First-principles data

When the reaction Mo(NH)F* → Mo(NH)* + F* on Mo/N-terminated β-Mo2N(001) is calculated with harmonic transition-state theory on optB88-vdW//rev-vdW-DF2 (remark: the same calculation in rev-vdW-DF2 missed its lab check on barriers), the log10 of the forward rate constant in s⁻¹ (200 °C) is 0.0, the log10 of the forward rate constant in s⁻¹ (300 °C) is 2.2 and the log10 of the forward rate constant in s⁻¹ (400 °C) is 3.8.
When the electron-impact fragmentation of WO<sub>2</sub>(NH<sub>2</sub>)<sub>2</sub> gas into the positive ion WO<sub>2</sub>(NH<sub>2</sub>)⁺ and the negative ion NH<sub>2</sub>⁻ is calculated with PBE0-D3(BJ)//ωB97X-D3(BJ) (remark: not checked against measurements), the thermochemical threshold energy at 0 K is 12.37 eV.
When CH<sub>2</sub>C(ads) → CHC(ads) + H(ads) on Ir(111) at an O precoverage of 7.8 nm⁻² (slab cell with a surface area of 1.03 nm²) is calculated with harmonic transition-state theory on rev-vdW-DF2 (remark: this method missed its lab check on clean surfaces' barriers), the log10 of the forward rate constant in s⁻¹ (200 °C) is -5.0, the log10 of the forward rate constant in s⁻¹ (300 °C) is -1.7, the log10 of the forward rate constant in s⁻¹ (400 °C) is 0.6 and the log10 of the backward rate constant in s⁻¹ (300 °C, per site at unit coverages) is 7.7.
We ran r2SCAN+rVV10 on polar orthorhombic (Pca21) Hf0.5Zr0.5O2 with Sc on 6.25% of the cation sites and compensating vacancies on 1.56% of the O sites ((111) film at -1% biaxial strain, one quasi-random Hf15Zr15Sc2O63 cell, single domain, axis 1 the long one and 3 along the polarization as counted from fluorite) (remark: not checked against measurements) and found that its piezoelectric constant e33 is -1.41 C/m², its piezoelectric constant e31 is -1.05 C/m², its piezoelectric constant e32 is -1.52 C/m², its piezoelectric constant e15 is -0.14 C/m² and its piezoelectric constant e24 is 0.69 C/m².
We ran LDA on a rutile TiO<sub>2</sub> supercell (8 formula units) containing 1 oxygen vacancy and 2 B substituting for Ti (stress-free P1 phase, most stable arrangement tested, ideal rutile frame with a ≤ b, single-domain state at fixed strain and 0 K) (remark: the same calculation in r2SCAN+rVV10 missed its lab check; the rutile cell is probably only metastable; the cell is polar, so this may be a frozen ferroelectric's response; undoped rutile TiO2 comes out much too soft) and found that its permittivity between fields of ±1 MV/cm (along c) is 39.5, its polarization induced by 1 MV/cm (along c, in the stiffer sense) is 3.37 μC/cm², its energy density stored at 1 MV/cm (along c, in the stiffer sense) is 1.68 J/cm³, its polarization induced by 1 MV/cm (along c, in the softer sense) is 3.44 μC/cm² and its energy density stored at 1 MV/cm (along c, in the softer sense) is 1.72 J/cm³.
We ran r²SCAN on a Ga atom (bonded to 4 O; 2.39 Å from the defect) at an O vacancy holding two H (charge +2; as one H on metal and a hydroxyl; the missing O was bonded to 2 In and 2 Zn; nearest metals Zn at 1.9 Å, Zn at 2.0 Å, In at 2.3 Å, In at 2.7 Å and Ga at 3.5 Å) in low-density amorphous InGaZnO<sub>4</sub> (5.24 g/cm³) (remark: not checked against measurements; a learned potential made the glass; without the cell's charged background, about 0.2 eV higher per unit of positive charge; with the core hole its sign may differ) and found that its initial-state Ga 1s binding-energy shift (relative to its element's mean in the defect-free film) is 0.32 eV and its initial-state Ga 1s binding-energy shift (relative to the same atom without the defect) is 0.06 eV.
We ran LAK ΔSCF on r2SCAN geometries on an O atom (bonded to 4 Al at 1.89 to 2.03 Å; 3.9 Å into the amorphous Al2O3 from the electrode's outer plane) in a stack of non-crystalline Al<sub>2</sub>O<sub>3</sub> confined between the (001) faces of two TiN electrodes (remark: atoms' shifts narrowly missed their lab check; one small model of the interface; the stack has a lower, rebuilt form; the shift's zero is unsure by a few tenths of an eV) and found that its core-level O 1s binding-energy shift (relative to the mean line 3 to 5.5 Å from the metal in the amorphous Al2O3) is 0.10 eV.
When the reaction AlH3(NMe3) → AlH2(NMe3)* + H* (AlH3(NMe3) = trihydrido(trimethylamine)aluminium) on bare Cu(111) (0.88 nm² cell) is calculated with RPBE//r2SCAN+rVV10 (remark: not checked against measurements), the reaction energy (from the separated reactants to the adsorbed products, with the surface annealed) is -0.62 eV.